DFT results

Pb2Pd3As in R-3m by DFT (PBEsol) => density of states within about 0.2 eV of the Fermi level 0.363 states/eV per atom
RuNiGe4 in R-3m by DFT (PBE) => density of states within about 0.2 eV of the Fermi level 0.517 states/eV per atom
TiWN2 in P3m1 by r2SCAN meta-GGA => density of states within about 0.2 eV of the Fermi level 0.194 states/eV per atom, mean Fermi velocity 2.776 10⁵ m/s
MoReS4, sheet, -1.5% biaxial strain in its plane by DFT (PBEsol) => density of states within about 0.2 eV of the Fermi level 0.461 states/eV per atom, energy relative to the unstrained cell 5.212 meV/atom, mean in-plane stress, positive in tension -1.992 N/m
MnRhAg2 in Fm-3m, at 3 GPa by DFT (PBE) => density of states within about 0.2 eV of the Fermi level 0.433 states/eV per atom, mean Fermi velocity 4.673 10⁵ m/s, spin polarisation near the Fermi level -28.74 %, largest spin moment on one atom 4.029 μB
AgNiAl3 in R3m by DFT (PBE) => density of states within about 0.2 eV of the Fermi level 0.493 states/eV per atom, Drude plasma energy (mean over directions) 6.803 eV, Drude plasma energy (in the basal plane) 6.656 eV, Drude plasma energy (along c) 7.087 eV, resistivity times mean free path, ρλ (mean over directions) 8.984 10⁻¹⁶ Ω m², resistivity times mean free path, ρλ (in the basal plane) 8.956 10⁻¹⁶ Ω m²
PtNiGeSi in P21/m by DFT (PBE) => density of states within about 0.2 eV of the Fermi level 0.363 states/eV per atom
LuIn2Bi2As in P-6m2 by DFT (PBE) => density of states within about 0.2 eV of the Fermi level 0.053 states/eV per atom